Simulation summary

formula, symmetry, case, theory, VBM depth below vacuum [eV]
orthorhombic Ca2YGaTe5, #36, "(010) slab, Te termination above Te, from the bulk band edges", r²SCAN+rVV10, 5.9
Bi3InS6, Cmc21, "(110) surface, ending in S over Bi, from the bulk band edges", HSE06, 6.3